Relaxed structures from a DFT study of an Al vacancy near the interface of pseudomorphic Al0.25Ga0.75N on GaN(0001)

They can include metastable forms and reference structures, such as a clean host or a free molecule. Learned potentials proposed many of the starting structures, and made any amorphous part.

A periodic cell (Al19Ga140N160, charge -1, net moment 2 μB), relaxed in HSE06:
319
Lattice="12.7344 0 0 0 11.0283 0 0 0 25.7721" pbc="T T T"
N 3.182 1.838 0.656
N 6.366 1.841 0.717
N 9.548 1.839 0.671
N 12.731 1.841 0.712
N 1.587 4.595 0.712
N 4.776 4.595 0.714
N 7.955 4.595 0.716
N 11.142 4.594 0.715
N 3.181 7.354 0.714
N 6.366 7.353 0.671
N 9.548 7.356 0.715
N 12.731 7.352 0.67
N 1.591 10.107 0.713
N 4.771 10.107 0.716
N 7.959 10.109 0.715
N 11.137 10.109 0.714
Ga 1.595 0.923 1.326
Ga 4.766 0.923 1.329
Ga 7.962 0.922 1.335
Ga 11.136 0.922 1.333
Ga 3.181 3.669 1.326
Ga 6.365 3.678 1.347
Ga 9.549 3.671 1.335
Ga 12.732 3.676 1.344
Ga 1.584 6.436 1.332
Ga 4.777 6.437 1.333
Ga 7.953 6.437 1.335
Ga 11.145 6.436 1.333
Ga 3.18 9.19 1.346
Ga 6.365 9.185 1.335
Ga 9.549 9.191 1.347
Ga 12.731 9.185 1.332
N 1.592 0.92 3.288
N 4.771 0.92 3.29
N 7.959 0.92 3.294
N 11.138 0.92 3.292
N 3.182 3.673 3.288
N 6.365 3.676 3.301
N 9.549 3.674 3.294
N 12.732 3.676 3.3
N 1.588 6.434 3.292
N 4.775 6.435 3.293
N 7.955 6.435 3.294
N 11.142 6.434 3.293
N 3.181 9.19 3.3
N 6.365 9.188 3.294
N 9.549 9.19 3.302
N 12.732 9.188 3.292
Ga -0.001 1.837 3.926
Ga 3.181 1.838 3.929
Ga 6.364 1.837 3.928
Ga 9.549 1.838 3.932
Ga 1.591 4.595 3.926
Ga 4.771 4.595 3.927
Ga 7.958 4.596 3.929
Ga 11.14 4.596 3.928
Ga 3.181 7.351 3.928
Ga 6.365 7.352 3.932
Ga 9.549 7.351 3.929
Ga 12.732 7.352 3.931
Ga 1.589 10.111 3.926
Ga 4.774 10.111 3.927
Ga 7.956 10.11 3.93
Ga 11.142 10.11 3.928
N 3.182 1.838 5.884
N 6.365 1.838 5.884
N 9.549 1.838 5.887
N 12.733 1.837 5.883
N 1.591 4.595 5.883
N 4.773 4.595 5.883
N 7.958 4.595 5.885
N 11.141 4.595 5.885
N 3.182 7.352 5.884
N 6.366 7.352 5.887
N 9.549 7.352 5.885
N 12.733 7.352 5.886
N 1.59 10.11 5.883
N 4.774 10.11 5.884
N 7.957 10.109 5.886
N 11.141 10.109 5.885
Ga 1.59 0.919 6.521
Ga 4.774 0.919 6.522
Ga 7.957 0.919 6.523
Ga 11.142 0.919 6.522
Ga 3.182 3.676 6.521
Ga 6.365 3.676 6.522
Ga 9.549 3.676 6.523
Ga 12.733 3.676 6.521
Ga 1.59 6.433 6.521
Ga 4.773 6.433 6.522
Ga 7.958 6.433 6.523
Ga 11.141 6.433 6.523
Ga 3.182 9.19 6.522
Ga 6.365 9.191 6.523
Ga 9.549 9.19 6.523
Ga 12.733 9.191 6.522
N 1.59 0.918 8.474
N 4.774 0.918 8.475
N 7.957 0.919 8.476
N 11.141 0.918 8.475
N 3.182 3.676 8.474
N 6.366 3.676 8.478
N 9.55 3.676 8.476
N 12.733 3.676 8.477
N 1.59 6.433 8.474
N 4.774 6.433 8.475
N 7.958 6.433 8.476
N 11.141 6.433 8.476
N 3.182 9.19 8.477
N 6.366 9.19 8.476
N 9.549 9.19 8.479
N 12.733 9.19 8.475
Ga -0.001 1.836 9.117
Ga 3.182 1.838 9.114
Ga 6.365 1.836 9.118
Ga 9.55 1.838 9.115
Ga 1.592 4.595 9.117
Ga 4.772 4.595 9.117
Ga 7.959 4.596 9.117
Ga 11.141 4.596 9.117
Ga -0.001 7.352 9.115
Ga 3.182 7.35 9.116
Ga 6.365 7.352 9.115
Ga 9.55 7.351 9.119
Ga 1.589 10.11 9.117
Ga 4.775 10.11 9.118
Ga 7.957 10.11 9.118
Ga 11.143 10.11 9.118
N -0.001 1.834 11.068
N 3.183 1.837 11.062
N 6.366 1.834 11.07
N 9.55 1.838 11.064
N 1.593 4.596 11.067
N 4.772 4.596 11.068
N 7.962 4.597 11.069
N 11.139 4.596 11.069
N 3.182 7.348 11.067
N 9.55 7.35 11.071
N -0.001 7.352 11.064
N 6.366 7.351 11.064
N 1.588 10.11 11.068
N 4.777 10.11 11.07
N 7.956 10.11 11.07
N 11.144 10.11 11.07
Ga 1.593 0.92 11.716
Ga 4.77 0.92 11.716
Ga 7.961 0.92 11.714
Ga 11.141 0.92 11.716
Ga 0 3.675 11.703
Ga 3.182 3.673 11.716
Ga 6.366 3.677 11.701
Ga 9.551 3.674 11.715
Ga 1.589 6.433 11.716
Ga 4.775 6.433 11.715
Ga 7.956 6.434 11.715
Ga 11.145 6.434 11.716
Ga -0.001 9.187 11.716
Ga 3.181 9.188 11.702
Ga 6.366 9.187 11.714
Ga 9.551 9.191 11.705
N -0.001 3.675 13.641
N 6.368 3.678 13.64
N 3.181 9.185 13.641
N 9.55 9.191 13.649
N 1.621 0.935 13.666
N 4.742 0.936 13.672
N 7.99 0.936 13.668
N 11.112 0.935 13.668
N 3.183 3.64 13.665
N 9.551 3.641 13.67
N 1.561 6.449 13.667
N 11.172 6.45 13.67
N 4.804 6.45 13.667
N 7.929 6.451 13.671
N 6.368 9.154 13.668
N 12.732 9.154 13.668
Ga 0.003 1.84 14.301
Al 3.176 1.841 14.289
Ga 6.368 1.843 14.286
Al 9.553 1.837 14.28
Ga 1.59 4.591 14.301
Ga 4.774 4.592 14.299
Ga 7.957 4.593 14.294
Ga 11.148 4.592 14.296
Al 0.001 7.351 14.282
Ga 3.181 7.35 14.298
Al 6.365 7.35 14.28
Ga 9.552 7.354 14.295
Ga 1.593 10.109 14.3
Ga 4.769 10.102 14.287
Ga 7.96 10.109 14.295
Ga 11.143 10.109 14.299
N 3.177 1.84 16.175
N 9.551 1.839 16.169
N 6.37 1.879 16.234
N 12.732 1.877 16.237
N 1.555 4.573 16.237
N 4.815 4.577 16.235
N 7.932 4.58 16.245
N 11.17 4.578 16.246
N 12.732 7.349 16.169
N 3.183 7.378 16.247
N 6.368 7.353 16.169
N 9.551 7.39 16.247
N 1.625 10.081 16.236
N 4.741 10.083 16.234
N 7.987 10.095 16.248
N 11.113 10.094 16.248
Ga 4.748 0.932 16.808
Al 6.364 3.682 16.845
Al 3.175 9.184 16.847
Ga 1.604 0.922 16.922
Ga 7.965 0.93 16.851
Ga 11.146 0.929 16.863
Al 0.005 3.671 16.852
Ga 3.184 3.661 16.921
Ga 9.553 3.667 16.853
Ga 1.581 6.423 16.864
Ga 4.781 6.427 16.862
Ga 7.951 6.44 16.851
Ga 11.153 6.437 16.854
Ga 0.006 9.182 16.863
Ga 6.362 9.182 16.851
Al 9.552 9.195 16.85
N 5.002 0.786 18.719
N 6.378 3.694 18.74
N 12.728 3.675 18.742
N 3.173 9.173 18.74
N 9.544 9.193 18.742
N 1.48 0.832 18.786
N 8 0.946 18.809
N 11.079 0.943 18.812
N 9.547 3.643 18.811
N 3.201 3.811 18.786
N 11.161 6.441 18.811
N 1.534 6.468 18.814
N 4.831 6.489 18.812
N 7.933 6.456 18.809
N 6.381 9.149 18.81
N 12.701 9.117 18.812
Ga 0.03 1.829 19.396
Al 9.554 1.845 19.411
Ga 6.404 1.893 19.427
Ga 1.611 4.568 19.396
Ga 4.763 4.601 19.401
Ga 7.957 4.601 19.41
Ga 11.157 4.581 19.409
Ga 3.172 7.34 19.4
Al 12.719 7.342 19.411
Al 6.378 7.356 19.411
Ga 9.554 7.364 19.409
Ga 4.748 10.042 19.425
Ga 1.577 10.111 19.399
Ga 7.966 10.115 19.408
Ga 11.14 10.115 19.4
N 9.544 1.844 21.306
N 12.722 7.347 21.309
N 6.374 7.356 21.306
N 6.374 1.884 21.378
N 12.717 1.878 21.376
N 1.547 4.585 21.377
N 4.82 4.593 21.379
N 7.927 4.58 21.376
N 11.17 4.575 21.376
N 3.181 7.387 21.372
N 9.548 7.392 21.374
N 1.613 10.069 21.378
N 4.741 10.077 21.377
N 7.989 10.096 21.374
N 11.104 10.093 21.372
N 3.184 1.836 21.582
Ga 1.549 0.893 21.944
Ga 3.182 3.723 21.946
Ga 4.812 0.895 21.971
Ga 7.973 0.926 21.975
Ga 11.129 0.926 21.965
Al -0.001 3.674 21.969
Al 6.364 3.688 21.979
Ga 9.55 3.671 21.972
Ga 1.576 6.439 21.964
Ga 4.784 6.446 21.967
Ga 7.953 6.439 21.973
Ga 11.145 6.433 21.972
Al 3.171 9.184 21.974
Ga 6.373 9.178 21.974
Al 9.55 9.193 21.97
Ga 12.723 9.174 21.967
N 1.614 0.932 23.931
N 4.751 0.932 23.938
N 7.992 0.94 23.935
N 11.102 0.939 23.932
N 3.183 3.649 23.931
N 9.548 3.637 23.935
N 6.367 3.678 23.875
N 12.73 3.677 23.872
N 1.553 6.456 23.932
N 4.81 6.458 23.934
N 7.923 6.454 23.935
N 11.172 6.452 23.935
N 12.726 9.148 23.934
N 3.181 9.189 23.873
N 6.367 9.151 23.935
N 9.546 9.191 23.869
Al 3.178 1.84 24.516
Ga 6.369 1.846 24.534
Al 9.55 1.839 24.54
Ga 12.729 1.843 24.524
Ga 1.583 4.595 24.524
Ga 4.778 4.597 24.527
Ga 7.954 4.594 24.532
Ga 11.145 4.592 24.529
Ga 3.18 7.356 24.527
Al 6.366 7.353 24.541
Ga 9.549 7.358 24.529
Al 12.73 7.352 24.538
Ga 1.59 10.104 24.525
Ga 4.769 10.101 24.533
Ga 7.962 10.108 24.531
Ga 11.135 10.108 24.527

A periodic cell (Al19Ga140N160, charge -2, net moment 1 μB), relaxed in HSE06:
319
Lattice="12.7344 0 0 0 11.0283 0 0 0 25.7721" pbc="T T T"
N 3.184 1.836 0.642
N 6.374 1.843 0.729
N 9.551 1.838 0.677
N 12.729 1.842 0.721
N 1.585 4.596 0.721
N 4.783 4.596 0.723
N 7.96 4.595 0.722
N 11.143 4.594 0.719
N 3.183 7.351 0.719
N 6.37 7.351 0.677
N 9.551 7.355 0.72
N 12.732 7.351 0.674
N 1.593 10.1 0.722
N 4.774 10.099 0.728
N 7.962 10.108 0.721
N 11.139 10.107 0.718
Ga 1.603 0.924 1.308
Ga 4.763 0.924 1.312
Ga 7.964 0.922 1.336
Ga 11.14 0.921 1.332
Ga 0 3.675 1.343
Ga 3.183 3.662 1.308
Ga 6.367 3.677 1.347
Ga 9.552 3.67 1.333
Ga 1.586 6.433 1.33
Ga 4.779 6.434 1.332
Ga 7.955 6.435 1.333
Ga 11.147 6.434 1.331
Ga 0 9.184 1.33
Ga 3.182 9.186 1.345
Ga 6.367 9.184 1.335
Ga 9.552 9.191 1.346
N 1.594 0.92 3.285
N 4.772 0.92 3.287
N 7.962 0.918 3.299
N 11.139 0.918 3.297
N 3.183 3.672 3.285
N 6.368 3.676 3.307
N 9.55 3.673 3.297
N 12.732 3.676 3.304
N 1.589 6.434 3.296
N 4.777 6.435 3.297
N 7.957 6.434 3.297
N 11.143 6.433 3.296
N 3.183 9.188 3.305
N 6.369 9.187 3.299
N 9.55 9.189 3.305
N 12.732 9.187 3.296
Ga 0.002 1.835 3.92
Ga 3.183 1.837 3.92
Ga 6.364 1.835 3.921
Ga 9.551 1.837 3.931
Ga 1.594 4.593 3.919
Ga 4.771 4.593 3.921
Ga 7.959 4.595 3.928
Ga 11.142 4.595 3.926
Ga 0 7.352 3.929
Ga 3.183 7.351 3.926
Ga 6.366 7.351 3.931
Ga 9.551 7.35 3.927
Ga 1.59 10.112 3.92
Ga 4.775 10.112 3.921
Ga 7.958 10.109 3.928
Ga 11.143 10.109 3.926
N -0.001 1.837 5.882
N 3.183 1.837 5.881
N 6.366 1.837 5.883
N 9.55 1.838 5.888
N 1.592 4.594 5.881
N 4.774 4.595 5.882
N 7.959 4.595 5.887
N 11.141 4.595 5.886
N 3.183 7.351 5.885
N 6.367 7.352 5.889
N 9.55 7.352 5.886
N 12.733 7.352 5.887
N 1.59 10.109 5.882
N 4.775 10.109 5.883
N 7.958 10.109 5.888
N 11.142 10.109 5.886
Ga 1.591 0.919 6.516
Ga 4.774 0.919 6.517
Ga 7.957 0.919 6.52
Ga 11.143 0.919 6.519
Ga 0 3.675 6.517
Ga 3.182 3.675 6.516
Ga 6.365 3.675 6.518
Ga 9.55 3.676 6.521
Ga 1.591 6.431 6.518
Ga 4.774 6.432 6.519
Ga 7.958 6.433 6.522
Ga 11.141 6.433 6.521
Ga 0 9.191 6.519
Ga 3.182 9.191 6.517
Ga 6.365 9.191 6.52
Ga 9.55 9.19 6.522
N 1.59 0.919 8.471
N 4.774 0.919 8.472
N 7.957 0.918 8.475
N 11.141 0.918 8.474
N 3.182 3.676 8.471
N 6.366 3.676 8.476
N 9.549 3.676 8.475
N 12.732 3.676 8.474
N 1.59 6.433 8.472
N 4.774 6.433 8.473
N 7.958 6.433 8.476
N 11.14 6.433 8.475
N 3.182 9.191 8.474
N 6.366 9.191 8.475
N 9.549 9.19 8.478
N 12.732 9.19 8.473
Ga 3.182 1.838 9.111
Ga 6.365 1.836 9.115
Ga 9.549 1.838 9.114
Ga 12.733 1.836 9.114
Ga 1.591 4.596 9.113
Ga 4.772 4.595 9.114
Ga 7.959 4.596 9.116
Ga 11.14 4.596 9.115
Ga 3.182 7.35 9.113
Ga 6.365 7.352 9.114
Ga 9.549 7.351 9.119
Ga 12.733 7.352 9.113
Ga 1.589 10.11 9.114
Ga 4.774 10.11 9.115
Ga 7.956 10.11 9.117
Ga 11.142 10.11 9.116
N 3.181 1.838 11.058
N 6.365 1.835 11.067
N 9.549 1.839 11.062
N 12.732 1.835 11.063
N 1.592 4.597 11.062
N 4.771 4.597 11.064
N 7.961 4.598 11.067
N 11.137 4.598 11.065
N 3.182 7.348 11.062
N 6.366 7.352 11.062
N 9.549 7.351 11.071
N 12.732 7.352 11.06
N 1.587 10.11 11.064
N 4.776 10.111 11.066
N 7.955 10.111 11.069
N 11.142 10.111 11.067
Ga 1.591 0.92 11.714
Ga 4.769 0.921 11.716
Ga 7.959 0.921 11.716
Ga 11.139 0.92 11.715
Ga 3.181 3.674 11.714
Ga 6.365 3.677 11.7
Ga 9.549 3.674 11.716
Ga 12.732 3.676 11.699
Ga 1.588 6.435 11.714
Ga 4.774 6.435 11.715
Ga 7.955 6.435 11.718
Ga 11.143 6.434 11.717
Ga 3.181 9.188 11.7
Ga 6.365 9.188 11.716
Ga 9.55 9.191 11.708
Ga 12.732 9.188 11.716
N 6.368 3.678 13.635
N 12.729 3.678 13.632
N 3.181 9.186 13.635
N 9.548 9.192 13.649
N 1.618 0.936 13.66
N 4.741 0.937 13.667
N 7.988 0.937 13.667
N 11.107 0.935 13.664
N 3.18 3.642 13.659
N 9.548 3.642 13.668
N 1.559 6.453 13.662
N 4.803 6.453 13.663
N 7.927 6.452 13.67
N 11.17 6.451 13.669
N 6.367 9.155 13.667
N 12.729 9.155 13.664
Al 3.173 1.842 14.287
Ga 6.365 1.845 14.29
Al 9.55 1.838 14.284
Ga 12.732 1.843 14.297
Ga 1.585 4.594 14.297
Ga 4.774 4.594 14.297
Ga 7.954 4.594 14.299
Ga 11.145 4.593 14.3
Al 0 7.353 14.286
Ga 3.18 7.352 14.303
Al 6.362 7.352 14.284
Ga 9.55 7.356 14.301
Ga 1.592 10.107 14.298
Ga 4.767 10.104 14.291
Ga 7.958 10.11 14.301
Ga 11.142 10.111 14.304
N 3.172 1.842 16.166
N 9.546 1.84 16.17
N 6.366 1.88 16.233
N 12.722 1.884 16.223
N 1.544 4.578 16.223
N 4.819 4.581 16.224
N 7.93 4.581 16.247
N 11.165 4.581 16.246
N 3.182 7.378 16.247
N 6.366 7.356 16.17
N 9.549 7.392 16.249
N 12.73 7.351 16.169
N 1.624 10.075 16.224
N 4.738 10.085 16.233
N 11.111 10.096 16.249
N 7.985 10.097 16.25
Ga 4.739 0.936 16.815
Ga 1.591 0.92 16.91
Ga 7.96 0.933 16.862
Ga 11.146 0.932 16.873
Al 0.002 3.673 16.854
Ga 3.178 3.672 16.909
Al 6.359 3.682 16.852
Ga 9.55 3.668 16.861
Ga 1.579 6.422 16.873
Ga 4.779 6.425 16.873
Ga 7.947 6.442 16.859
Ga 11.152 6.439 16.862
Ga 0.008 9.184 16.873
Al 3.173 9.185 16.854
Ga 6.358 9.184 16.862
Al 9.551 9.198 16.858
N 1.44 0.814 18.748
N 5.007 0.782 18.717
N 6.374 3.692 18.742
N 12.726 3.676 18.739
N 3.197 3.854 18.749
N 3.174 9.177 18.741
N 9.543 9.194 18.746
N 7.995 0.948 18.815
N 11.07 0.945 18.815
N 9.544 3.644 18.815
N 11.159 6.44 18.815
N 1.529 6.474 18.816
N 4.834 6.494 18.816
N 7.932 6.457 18.813
N 12.697 9.115 18.816
N 6.38 9.151 18.815
Ga 0.037 1.828 19.407
Al 9.549 1.844 19.421
Ga 6.393 1.892 19.449
Ga 1.615 4.564 19.406
Ga 4.753 4.596 19.412
Ga 7.95 4.6 19.419
Ga 11.159 4.579 19.416
Ga 3.171 7.342 19.407
Al 12.719 7.344 19.421
Al 6.376 7.358 19.421
Ga 9.553 7.365 19.417
Ga 4.744 10.049 19.446
Ga 1.579 10.122 19.41
Ga 7.964 10.117 19.418
Ga 11.143 10.119 19.407
N 9.548 1.84 21.314
N 12.725 7.347 21.316
N 6.376 7.356 21.314
N 6.38 1.881 21.391
N 12.726 1.875 21.38
N 1.553 4.58 21.38
N 4.821 4.589 21.383
N 7.929 4.579 21.382
N 11.172 4.574 21.382
N 3.182 7.386 21.378
N 9.55 7.391 21.38
N 1.617 10.071 21.381
N 4.746 10.074 21.389
N 7.992 10.094 21.381
N 11.107 10.092 21.377
N 3.201 1.827 21.539
Ga 1.628 0.932 21.931
Ga 3.187 3.635 21.933
Ga 4.75 0.931 21.972
Ga 7.967 0.927 21.982
Ga 11.146 0.928 21.967
Al 0.011 3.668 21.97
Al 6.358 3.682 21.982
Ga 9.552 3.667 21.976
Ga 1.584 6.426 21.966
Ga 4.781 6.434 21.969
Ga 7.952 6.438 21.977
Ga 11.15 6.432 21.975
Ga 0.002 9.182 21.969
Al 3.173 9.188 21.977
Ga 6.368 9.182 21.981
Al 9.553 9.194 21.974
N 8.001 0.937 23.944
N 11.102 0.937 23.938
N 9.55 3.635 23.941
N 6.37 3.676 23.884
N 12.732 3.676 23.877
N 11.173 6.449 23.941
N 1.553 6.458 23.938
N 4.814 6.46 23.94
N 7.927 6.451 23.942
N 6.375 9.145 23.944
N 12.726 9.144 23.939
N 3.184 9.188 23.881
N 9.55 9.188 23.875
N 1.597 0.919 23.954
N 4.779 0.916 23.97
N 3.185 3.67 23.955
Ga 0.003 1.836 24.523
Al 3.183 1.837 24.456
Ga 6.371 1.839 24.537
Al 9.554 1.836 24.541
Ga 1.593 4.594 24.523
Ga 4.773 4.596 24.527
Ga 7.954 4.59 24.532
Ga 11.151 4.588 24.528
Al -0.001 7.351 24.537
Ga 3.182 7.356 24.525
Al 6.368 7.35 24.542
Ga 9.552 7.356 24.529
Ga 1.59 10.108 24.525
Ga 4.775 10.103 24.535
Ga 7.964 10.107 24.531
Ga 11.14 10.108 24.525

A periodic cell (Al19Ga140N160, charge -3), relaxed in HSE06:
319
Lattice="12.7344 0 0 0 11.0283 0 0 0 25.7721" pbc="T T T"
N 3.183 1.838 0.578
N 6.378 1.846 0.73
N 9.55 1.838 0.679
N 12.722 1.846 0.73
N 1.577 4.601 0.729
N 4.788 4.601 0.729
N 7.96 4.595 0.722
N 11.139 4.595 0.722
N 3.182 7.35 0.718
N 6.37 7.352 0.678
N 9.55 7.356 0.721
N 12.729 7.352 0.678
N 1.591 10.094 0.728
N 4.774 10.094 0.728
N 7.962 10.108 0.719
N 11.138 10.108 0.719
Ga 1.621 0.935 1.27
Ga 4.744 0.935 1.27
Ga 7.961 0.922 1.333
Ga 11.138 0.922 1.333
Ga 3.182 3.641 1.27
Ga 6.367 3.676 1.344
Ga 9.55 3.67 1.331
Ga 12.732 3.676 1.344
Ga 1.586 6.435 1.33
Ga 4.778 6.435 1.33
Ga 7.954 6.435 1.331
Ga 11.145 6.435 1.33
Ga 3.182 9.186 1.341
Ga 6.367 9.186 1.331
Ga 9.55 9.192 1.342
Ga 12.733 9.186 1.331
N 1.595 0.921 3.269
N 4.77 0.921 3.269
N 7.962 0.918 3.299
N 11.137 0.918 3.299
N 3.182 3.671 3.269
N 6.369 3.677 3.306
N 9.549 3.674 3.298
N 12.73 3.677 3.306
N 1.588 6.436 3.297
N 4.776 6.436 3.297
N 7.957 6.434 3.297
N 11.142 6.434 3.297
N 3.182 9.188 3.304
N 6.369 9.187 3.298
N 9.549 9.189 3.304
N 12.73 9.187 3.298
Ga 0.006 1.833 3.91
Ga 3.182 1.838 3.903
Ga 6.359 1.833 3.91
Ga 9.55 1.837 3.929
Ga 1.598 4.591 3.909
Ga 4.766 4.591 3.909
Ga 7.958 4.595 3.926
Ga 11.141 4.595 3.926
Ga 0 7.352 3.928
Ga 3.182 7.352 3.924
Ga 6.365 7.352 3.928
Ga 9.55 7.351 3.925
Ga 1.591 10.117 3.909
Ga 4.774 10.117 3.909
Ga 7.957 10.109 3.925
Ga 11.142 10.109 3.925
N 0 1.836 5.877
N 3.182 1.838 5.873
N 6.365 1.836 5.877
N 9.55 1.838 5.888
N 1.592 4.594 5.876
N 4.773 4.594 5.876
N 7.959 4.596 5.886
N 11.141 4.596 5.886
N 3.182 7.351 5.884
N 6.367 7.352 5.887
N 9.55 7.352 5.886
N 12.733 7.352 5.887
N 1.59 10.11 5.876
N 4.775 10.11 5.876
N 7.958 10.108 5.886
N 11.141 10.108 5.886
Ga 1.592 0.919 6.511
Ga 4.772 0.919 6.511
Ga 7.955 0.919 6.517
Ga 11.144 0.919 6.517
Ga 0.001 3.674 6.513
Ga 3.182 3.674 6.51
Ga 6.363 3.674 6.513
Ga 9.55 3.676 6.521
Ga 1.591 6.43 6.515
Ga 4.773 6.43 6.515
Ga 7.958 6.433 6.521
Ga 11.141 6.433 6.521
Ga 0.001 9.191 6.516
Ga 3.182 9.192 6.512
Ga 6.364 9.191 6.516
Ga 9.55 9.19 6.521
N 1.591 0.919 8.466
N 4.774 0.919 8.466
N 7.957 0.918 8.471
N 11.142 0.918 8.471
N -0.001 3.676 8.471
N 3.182 3.675 8.466
N 6.366 3.676 8.471
N 9.549 3.676 8.474
N 1.59 6.432 8.47
N 4.774 6.432 8.47
N 7.958 6.433 8.474
N 11.14 6.433 8.474
N -0.001 9.19 8.471
N 3.182 9.191 8.47
N 6.366 9.19 8.471
N 9.549 9.19 8.477
Ga 0 1.836 9.114
Ga 3.182 1.838 9.11
Ga 6.364 1.836 9.114
Ga 9.55 1.837 9.114
Ga 1.593 4.595 9.113
Ga 4.772 4.595 9.113
Ga 7.958 4.595 9.116
Ga 11.141 4.595 9.116
Ga 0 7.352 9.114
Ga 3.182 7.351 9.112
Ga 6.365 7.352 9.114
Ga 9.55 7.351 9.12
Ga 1.59 10.111 9.114
Ga 4.774 10.111 9.114
Ga 7.956 10.11 9.117
Ga 11.143 10.11 9.117
N -0.001 1.834 11.062
N 3.183 1.837 11.053
N 6.366 1.834 11.062
N 9.55 1.838 11.06
N 1.594 4.596 11.061
N 4.771 4.596 11.061
N 7.961 4.597 11.065
N 11.138 4.597 11.065
N 3.183 7.348 11.06
N -0.001 7.352 11.059
N 6.366 7.352 11.059
N 9.55 7.35 11.07
N 1.588 10.11 11.062
N 4.777 10.11 11.062
N 7.956 10.11 11.066
N 11.143 10.11 11.066
Ga 1.595 0.92 11.719
Ga 4.77 0.92 11.719
Ga 7.959 0.92 11.719
Ga 11.14 0.92 11.719
Ga 0 3.675 11.703
Ga 3.182 3.671 11.719
Ga 6.365 3.675 11.703
Ga 9.55 3.673 11.719
Ga 1.59 6.433 11.718
Ga 4.775 6.433 11.718
Ga 7.955 6.434 11.72
Ga 11.144 6.434 11.72
Ga 0 9.188 11.719
Ga 3.182 9.188 11.704
Ga 6.365 9.188 11.719
Ga 9.55 9.192 11.711
N 6.368 3.677 13.633
N 12.731 3.677 13.633
N 3.182 9.186 13.634
N 9.549 9.191 13.648
N 1.622 0.936 13.661
N 4.743 0.936 13.661
N 7.989 0.936 13.664
N 11.11 0.935 13.664
N 3.182 3.639 13.66
N 9.549 3.641 13.666
N 1.56 6.451 13.662
N 4.804 6.451 13.662
N 7.928 6.451 13.669
N 11.171 6.451 13.669
N 6.368 9.155 13.664
N 12.731 9.155 13.664
Ga 0.003 1.841 14.306
Al 3.183 1.837 14.305
Ga 6.362 1.841 14.306
Al 9.55 1.836 14.289
Ga 1.59 4.591 14.306
Ga 4.775 4.591 14.306
Ga 7.952 4.591 14.304
Ga 11.146 4.591 14.304
Al 0.002 7.353 14.29
Ga 3.182 7.353 14.308
Al 6.363 7.353 14.29
Ga 9.55 7.356 14.305
Ga 1.596 10.108 14.307
Ga 4.768 10.108 14.307
Ga 7.956 10.111 14.309
Ga 11.143 10.111 14.309
N 3.183 1.837 16.172
N 9.55 1.839 16.169
N 6.373 1.883 16.229
N 12.727 1.883 16.229
N 1.547 4.577 16.229
N 4.818 4.577 16.229
N 7.932 4.581 16.246
N 11.167 4.581 16.246
N 3.183 7.374 16.247
N 6.369 7.352 16.17
N 12.731 7.352 16.17
N 1.627 10.077 16.23
N 4.738 10.077 16.23
N 7.986 10.095 16.25
N 11.113 10.095 16.25
N 9.55 7.392 16.25
Ga 1.613 0.928 16.928
Ga 4.753 0.927 16.928
Ga 7.953 0.934 16.877
Ga 11.146 0.934 16.877
Al 0.004 3.673 16.857
Ga 3.182 3.652 16.927
Al 6.361 3.673 16.858
Ga 9.55 3.664 16.864
Ga 1.583 6.422 16.877
Ga 4.782 6.422 16.877
Ga 7.946 6.44 16.865
Ga 11.153 6.44 16.865
Ga 0.012 9.188 16.878
Al 3.182 9.186 16.86
Ga 6.353 9.187 16.878
Al 9.549 9.199 16.863
N 6.377 3.682 18.742
N 12.721 3.682 18.742
N 3.182 9.175 18.743
N 9.549 9.191 18.749
N 1.431 0.821 18.765
N 4.934 0.821 18.765
N 8.025 0.947 18.817
N 11.074 0.947 18.817
N 9.549 3.643 18.816
N 3.182 3.864 18.765
N 7.938 6.442 18.817
N 11.161 6.442 18.817
N 1.528 6.485 18.818
N 4.836 6.485 18.818
N 6.399 9.119 18.817
N 12.699 9.12 18.817
Ga 0.026 1.832 19.404
Ga 6.338 1.832 19.404
Al 9.55 1.842 19.42
Ga 1.606 4.582 19.404
Ga 4.758 4.582 19.404
Ga 7.944 4.582 19.417
Ga 11.155 4.582 19.417
Ga 3.182 7.352 19.404
Al 6.381 7.351 19.419
Ga 9.55 7.364 19.415
Al 12.719 7.351 19.419
Ga 1.596 10.124 19.402
Ga 4.769 10.124 19.402
Ga 7.955 10.121 19.405
Ga 11.143 10.121 19.405
N 9.55 1.844 21.316
N 6.379 7.349 21.316
N 12.72 7.349 21.316
N 6.383 1.881 21.379
N 12.716 1.881 21.379
N 1.543 4.59 21.379
N 4.822 4.59 21.379
N 7.929 4.576 21.385
N 11.17 4.576 21.385
N 3.183 7.385 21.38
N 9.55 7.391 21.382
N 1.616 10.069 21.378
N 4.749 10.069 21.378
N 7.993 10.094 21.379
N 11.106 10.094 21.379
N 3.183 1.837 21.947
Ga 1.575 0.907 21.953
Ga 4.789 0.907 21.953
Ga 7.963 0.929 21.969
Ga 11.136 0.929 21.969
Al 0.006 3.672 21.974
Ga 3.182 3.695 21.953
Al 6.358 3.672 21.974
Ga 9.549 3.667 21.975
Ga 1.58 6.437 21.967
Ga 4.784 6.437 21.967
Ga 7.952 6.434 21.974
Ga 11.147 6.434 21.974
Ga -0.001 9.181 21.968
Al 3.182 9.193 21.968
Ga 6.366 9.181 21.968
Al 9.55 9.196 21.97
N 8.007 0.938 23.941
N 11.092 0.938 23.941
N 9.549 3.636 23.944
N 6.368 3.677 23.882
N 12.73 3.677 23.882
N 7.929 6.448 23.943
N 11.17 6.448 23.943
N 1.546 6.47 23.94
N 4.819 6.47 23.94
N 6.382 9.138 23.94
N 12.716 9.139 23.94
N 3.182 9.19 23.878
N 9.549 9.187 23.875
N 1.538 0.887 23.968
N 4.827 0.887 23.968
N 3.182 3.738 23.968
Al 3.183 1.837 24.198
Ga 6.378 1.837 24.535
Al 9.55 1.836 24.54
Ga 12.722 1.837 24.535
Ga 1.584 4.609 24.534
Ga 4.78 4.609 24.534
Ga 7.952 4.588 24.528
Ga 11.147 4.588 24.528
Ga 3.182 7.359 24.519
Al 6.373 7.353 24.538
Ga 9.55 7.357 24.527
Al 12.726 7.353 24.538
Ga 1.583 10.096 24.532
Ga 4.782 10.096 24.532
Ga 7.962 10.11 24.522
Ga 11.137 10.11 24.522
